r2SCAN+D3(BJ) predicts that VHfTaS6 in R3 (fixed VHfTaSe6 cell) has a computed band-gap energy of 0.00 eV.
DFT-HSE06 predicts that CsUZrTe5 in Pmma (shear strain of +2.25% between the [001] and [010] directions) (remark: doubtful) has a magnetic moment of 0.23 μB/atom.
BLYP gives Ta2W3TiC6 in P4mm (remark: doubtful: it includes the strain energy of another functional's geometry) a ΔEf of -0.27 eV/atom.
r2SCAN+rVV10 gives PtNiGeSi in P4mm an average volume per atom of 13.8 A^3/atom.
EV93 gives InHOSe in P2_1/m a conduction-band effective mass of 0.23 mₑ.
DFT-r2SCAN predicts that Hf4BC3 in Pm-3m (under uniaxial strain of +2.4% in the [111] direction, other dimensions fixed) has an electronic DOS in a window of about ±0.2 eV centered on the Fermi energy of 0.257 states/eV per atom and a tension-positive uniaxial stress of 10.12 GPa.
DFT-PBEsol gives Bi3Sb2Te2 in C2/m an average volume per atom of 33.9 A^3/atom.
HLE17 predicts that TlYbF3 in Pm-3m has a conduction-band effective mass of 0.55 mₑ.
PET-MAD-S 1.6 (machine-learned potential) gives In5GaN5As in Cm an average volume per atom of 16.5 A^3/atom.
SevenNet-0 (machine-learned potential) gives Sn7S3SeTe3 in R3m a bulk elastic modulus of 33 GPa.
DFT (LDA) gives Ga3PAs2 in Immm (fixed In3PAs2 cell) an electronic DOS in a window of about ±0.2 eV centered on the Fermi energy of 0.632 states/eV per atom.
LAK predicts that Pb4CdS3Se2 in R3m (remark: doubtful: it includes the strain energy of another functional's geometry) has a ΔEf of -0.70 eV/atom.